Simulation summary

the gas-phase protolysis SiI2(OCH3)2 + HI → SiI3OCH3 + CH3OH
functional: ωB97X-D3(BJ)
distance between the newly bonded Si and I atoms in the first product: 2.39 Å
Si-I Mayer BO (bond formed, product 1): 1.23
q_Hirshfeld(Si) in product 1: 0.27 e
d(H–O) of the new bond in the second product: 0.96 Å
Mayer bond order of the new H-O bond in the second product: 0.98

the gas-phase silylation HfI4 + Si2Cl6 → Hf(SiCl3)I3 + SiCl3I
functional: ωB97X-D3(BJ)
d(Si–I) of the new bond in the second product: 2.39 Å
Mayer bond order of the new Si-I bond in the second product: 1.24
Hirshfeld charge on Si in the second product: 0.29 e

reaction of SiH2I2 with CH3CH2OH to form SiH2IOCH2CH3 and HI in the gas phase
functional: ωB97X-D3(BJ)
first reactant's reacting Si–I bond length: 2.41 Å
Si–I Mayer bond order in the first reactant (reacting bond): 1.18
Hirshfeld partial charge on the Si atom of the first reactant: 0.24 e
second reactant's reacting H–O bond length: 0.96 Å
Mayer bond order in reactant 2 of the H–O bond involved in the reaction: 0.98

an intermediate of the gas-phase protolysis SiH2INH2 + NH3 → SiH2(NH2)2 + HI, singlet, whose only reacting bonds are the old H-N and the new Si-N
functional: ωB97X-D3(BJ)
Si–I separation for the bond that undergoes scission in the reaction: 3.46 Å
Si–I Mayer BO (bond cleaved in the reaction): 0.15
H–N separation for the bond that undergoes scission in the reaction: 1.07 Å
H–N Mayer BO (bond cleaved in the reaction): 0.79
r(Si–N) for the bond made in the reaction: 1.87 Å
silicon-nitrogen bond order from Mayer analysis for the bond that the reaction forms: 0.78

gas-phase insertion reaction of GeH2 with SiH2I2 giving GeH2ISiH2I
functional: ωB97X-D3(BJ)
product Si-I distance for the bond that was broken: 3.84 Å
MBO of the broken Si–I bond in the product: 0.04
new Si–Ge bond length in the product: 2.35 Å
MBO of the newly formed Si–Ge bond in the product: 0.93
new Ge–I bond length in the product: 2.50 Å
MBO of the newly formed Ge–I bond in the product: 1.02